Tm2UO6 [Immm]
functional: r2SCAN meta-GGA
ΔH_f: -3.81 eV atom⁻¹

Ba2Zn3Se [R-3m]
functional: r2SCAN+rVV10
ΔH_f: -0.84 eV atom⁻¹

HgSnI2 [P-3m1]
functional: r2SCAN+rVV10
ΔH_f: -0.12 eV atom⁻¹

ordered Ba0.25Sr0.5Ca0.25 [Fm-3m]
functional: r2SCAN meta-GGA
ΔH_f: 0.01 eV atom⁻¹

LiSm3SiS7 [P6_3]
functional: r2SCAN+rVV10
ΔH_f: -1.97 eV atom⁻¹

Tc4Fe2GeSi [R-3m]
functional: DFT (PBE)
ΔH_f: -0.17 eV atom⁻¹

AgO [I4_1/acd]
functional: r2SCAN meta-GGA
ΔH_f: -0.12 eV atom⁻¹
experiment: Ag2O2 (P21/c): formation enthalpy -24.3 kJ/mol, or -0.063 eV/atom (single crystal, 298 K)

AlGeS3 [R-3]
functional: r2SCAN+rVV10
ΔH_f: -0.77 eV atom⁻¹